DFT results

compound; system; functional; remark; binding energy E_b of the hafnium 4f7/2 level with respect to the vacuum level of the surface without adsorbates (calibrated to one measured line) [eV]
HfO2(001) (monoclinic, fluorinated, bridging F: 7.6 nm⁻²); "surface Hf atom (bonded to 4 O, 2 F and H, and to B of the adsorbate; 1.0 Å below the adsorbate-free surface's top heavy atom) beside reacted B2H6 (rearranged), at a coverage of 0.95/nm²"; r2SCAN ΔSCF on r2SCAN+rVV10 geometries; "its lab check passed, but had no case like this; one of several forms of this termination; the surface is metastable, as it has a lower form; its calibration, in a metal, may not carry over; other products may be lower; less sure for a transition metal in a compound"; 23.07